Task: estimate the M06-SX result for MgCu2SnTe4 in I-42m.
Answer: calculated occupied-unoccupied gap 1.152 eV

Task: estimate the r2SCAN meta-GGA result for a Li dopant on a Si site in Y5Si3 in P63/mcm (1 of 12 replaced).
Answer: unit-cell edge length a 8.484 angstrom, lattice parameter c 6.396 angstrom, mean dopant-site bond length (CN = 11) 3.251 angstrom and volume change per atom 0.950 %